[r2SCAN meta-GGA] Hf2ZrTaN4 (Pmm2): lattice constant a = 3.099 Å, lattice constant b = 5.480 Å, lattice constant c = 5.380 Å, density = 12.45 g/cm³, mean distance to the nearest neighbour = 2.240 Å
[r2SCAN meta-GGA] Be2Mg2Se3Te (R3m): density = 3.864 g/cm³, mean distance to the nearest neighbour = 2.374 Å, lattice constant a = 3.990 Å, lattice constant c = 40.32 Å, mean distance from the Mg site to its 4 nearest neighbours = 2.608 Å